{"formula": "diamond cubic Si", "case": "Se–vacancy pair, charge +1, spin 1/2, about Cs symmetry, nucleus: Si with 4 Si at 2.34 to 2.38 Å, 5.92 Å from the atom with the most spin, mean of 2 alike", "xc": "r²SCAN on HSE06 geometries", "remark": "the isotropic part lacks core polarization", "isotropic ²⁹Si hyperfine parameter A_iso [MHz]": -20.5, "²⁹Si anisotropic hyperfine parameter b (with A∥ = a + 2b) [MHz]": -3.43}